Simulation summary

Compound; Space group; System; Method; Remark; Surface energy σ [J m-2]
Sr2Nb2O7 (strontium pyroniobate); C2/m; (110) facet, thickness t = 11.2 Å; r²SCAN+D3(BJ); -; 0.71
Co2V2O7 (cobalt pyrovanadate); C2/m; (010) facet, thickness t = 12.7 Å; SevenNet-0 (machine-learned potential); -; 0.49
Zr-Co-Pt compound Zr4CoPt; I422; (100) facet, thickness t = 9.7 Å; HSE06; doubtful: it includes the strain energy of another functional's geometry; 1.83
YHOS (010); P2_1/m; thickness t = 7.7 Å; r²SCAN; -; 0.77
Ru-Cu-Al compound Ru2CuAl6; C2/m; (100) facet, thickness t = 12.5 Å; PBEsol; -; 1.73
InGa2PSb2; Cm; (010) surface, 8.5 Å film; HSE06; -; 0.46
scheelite-type LuVO4; I41/a; (101) surface, 13.5 Å film; AM05; doubtful: it includes the strain energy of another functional's geometry; 0.99
Pt-Cu compound Pt2Cu3; P4_2/m; (001) facet, thickness t = 7.6 Å; r²SCAN+SOC; -; 1.93
Ni-Al compound NiAl5; P4/mmm; (110) facet, thickness t = 5.9 Å; LDA; doubtful: it includes the strain energy of another functional's geometry; 1.47
La2SbSe (11-20); R-3m; thickness t = 4.4 Å; TM; doubtful: it includes the strain energy of another functional's geometry; 0.97
In2S3; R-3c; (11-20) surface, 13.1 Å film; r²SCAN; -; 0.58
Ta-Pt-Pd compound Ta2PtPd4; C2/m; (001) facet, thickness t = 12.6 Å; PBEsol+SOC; -; 2.66
CaMgAu2; R-3m; (11-20) surface, 9.3 Å film; LDA; doubtful: it includes the strain energy of another functional's geometry; 0.99
YPtAl; Pnma; (010) surface, 8.7 Å film; vdW-DF2; doubtful: it includes the strain energy of another functional's geometry; 1.18
Nb6Mo5Co; Immm; (001) surface, 6.7 Å film; r²SCAN; -; 2.82
Cd5S2Se3 (11-20); R3m; thickness t = 4.2 Å; vdW-DF3-opt2; doubtful: it includes the strain energy of another functional's geometry; 0.38
sodium indium bromide Na4InBr5; I4/m; (100) facet, thickness t = 14.4 Å; SevenNet-l3i5 (machine-learned potential); -; 0.13
Mg-Y-Co compound Mg3Y2Co2; Cmmm; (100) facet, thickness t = 5.6 Å; r²SCAN; doubtful: it includes the strain energy of another functional's geometry; 1.23
Rh2O3 (rhodium(III) oxide); Pbcn; (010) facet, thickness t = 7.7 Å; vdW-DF2; doubtful: it includes the strain energy of another functional's geometry; 1.63
LaRhGe; I41md; (110) surface, 7.6 Å film; r²SCAN+SOC; doubtful: it includes the strain energy of another functional's geometry; 1.17
RuPdGeSi (100); Pmn2_1; thickness t = 9.4 Å; SevenNet-l3i5 (machine-learned potential); -; 1.27
calcium iron carbide CaFeC; P4/nmm; (100) facet, thickness t = 12.0 Å; mBEEF; doubtful: it includes the strain energy of another functional's geometry; 1.44
cobalt aluminum silicide Co3AlSi5; C2/c; (100) facet, thickness t = 11.4 Å; PET-OMat-S (machine-learned potential); -; 1.63
Pt-Cu-Al compound PtCu2Al; I-4m2; (100) facet, thickness t = 5.6 Å; SevenNet-l3i5 (machine-learned potential); -; 1.65
V-Rh-Pt compound VRh4Pt4; I4/mmm; (110) facet, thickness t = 11.5 Å; PBEsol; -; 2.30
iron aluminum germanide Fe3Al2Ge; P6_3/mmc; (10-10) facet, thickness t = 8.4 Å; HSEsol; doubtful: it includes the strain energy of another functional's geometry; 1.71
Ag-In compound Ag3In; P6_3/mmc; (10-10) facet, thickness t = 10.2 Å; PBEsol; -; 0.85
Ti-Ru-Ni-Al compound Ti2Ru3Ni2Al3; P4mm; (110) facet, thickness t = 6.4 Å; r²SCAN; -; 2.26
cesium actinium fluoride CsAc2F7; Cmmm; (100) facet, thickness t = 7.8 Å; r²SCAN+SOC; doubtful: it includes the strain energy of another functional's geometry; 0.39
Mg-Sc-Au compound MgSc2Au2; P4/mbm; (100) facet, thickness t = 11.5 Å; MS-B86bl; doubtful: it includes the strain energy of another functional's geometry; 1.48
lutetium iron germanide LuFe4Ge2; P4_2/mnm; (100) facet, thickness t = 3.5 Å; CHGNet 0.3.0 (machine-learned potential); -; 1.42
AgInS2 (silver indium sulfide); Pmn2_1; (100) facet, thickness t = 8.2 Å; HSE06; doubtful: it includes the strain energy of another functional's geometry; 0.26